Computed values

vdW-DF2 gives a Ni<sub>Au</sub> center (6-fold site) in orthorhombic Au<sub>7</sub>ZnIn<sub>2</sub>Sb<sub>2</sub> [Fmmm] (1 out of 14) a density of states within about 0.4 eV of the Fermi energy of 0.379 states/eV per atom.
DFT-PBEsol predicts that a (11-20)-oriented surface of rhombohedral YAgAl<sub>4</sub>Ge<sub>2</sub> [R-3m] (4.2 Å thick) has a WF of 4.3 eV.
DFT-r2SCAN predicts that a (11-20)-oriented surface of ordered Rb0.5K2.5As [#156] (14.4 Å thin film) has an average distance from each atom to its closest neighbor of 3.365 Å, a slab thickness between the outermost nuclei of 14.44 Å and a minimum nearest-neighbour distance of 3.230 Å.
DFT-r2SCAN gives a Li<sub>Ag</sub> center in rhombohedral PtAgCu<sub>5</sub>Al [R3m] (1 out of 4) a substitutional energy of -0.8 eV.
optB88-vdW gives a V<sub>Pb</sub><sup>0</sup> center (next to 1 S, 4 Se and 1 Te) in monoclinic Pb<sub>4</sub>S<sub>2</sub>SeTe [Pm] (32 atoms per supercell, pure elements as reference) a formation energy E<sub>f</sub> of 2.5 eV.
DFT-PBEsol gives monoclinic Sr<sub>2</sub>Bi<sub>2</sub>O<sub>2</sub>S<sub>3</sub> [C2/m] a v<sub>t</sub> (polycrystal) of 2.045 km/s and a Debye temperature from elastic constants of 241.7 K.
sX-LDA gives the (100) surface of NaBeP [P4/nmm] (13.1 Å film) an ionisation energy of 4.0 eV.
WC gives tetragonal Cu<sub>2</sub>AgInTiSe<sub>4</sub> [P-42m] an effective mass of electrons of 0.73 m₀.